{"compound": "a-InGaZnO4 (low density, 5.24 g/cc)", "system": "Zn atom (with a share of the trapped electrons; neighbours O at 1.92, 1.93 and 2.37 Å; nearest metal Ga at 2.41 Å; 1.9 Å from the defect) at an O vacancy (charge 0; the missing O was bonded to 2 Ga and 1 Zn; nearest metals Ga at 1.7 Å, Ga at 1.8 Å, Zn at 1.9 Å, Zn at 2.9 Å and Zn at 3.6 Å)", "method": "HSE06 on r²SCAN geometries", "remark": "such values missed their lab check; a learned potential made the glass", "⁶⁷Zn quadrupole coupling C_Q (eQV_zz/h) [MHz]": 34.8, "η_Q": 0.20}